First-principles data

1. Cu₂AuSbSe₄ in I4̄2m, #121: PBEsol (remark: doubtful: the cell and its end members may not have kept one structure) mixing enthalpy with respect to I4̄2m Cu₃SbSe₄ and I4̄2m Au₃SbSe₄ 3.452 meV atom⁻¹